First-principles data

Calculations on V_Mg⁰ (next to 10 Mg and 2 Y) in SnYMg14 (P-6m2, #187) (32 atoms/cell) with r2SCAN yield an average outward displacement of the defect's nearest neighbors of -0.016 Å and a maximum atomic displacement in the host lattice of 0.159 Å. With r2SCAN, we obtain for V_Li⁰ in LiGeBiTe3 (P3m1, #156) (24 atoms/cell) an average outward displacement of the defect's nearest neighbors of 0.011 Å and a maximum atomic displacement in the host lattice of 0.226 Å. With r2SCAN, we obtain for V_Si⁰ in Sc4SiAsS2 (P2/m, #10) (32 atoms/cell) an average outward displacement of the defect's nearest neighbors of 0.088 Å and a maximum atomic displacement in the host lattice of 0.113 Å. Calculations on Pd_Rh⁰ (site 2 of 3) in PdRh5Y6 (Cmmm, #65) (36 atoms/cell) with r2SCAN yield an average outward displacement of the defect's nearest neighbors of 0.021 Å and a maximum atomic displacement in the host lattice of 0.022 Å.